## trigonal In7GaSe5S3 (space group P3m1), P = 4.5 GPa
rVV10 results
remark: doubtful: the gap is so narrow that the bands may be inverted
hole conductivity effective mass (directional harmonic mean): 0.238 m₀

## trigonal Ti2Sn3S6Se4 (space group P3m1)
vdW-DF2 results
calculated band-gap energy: 0.3 eV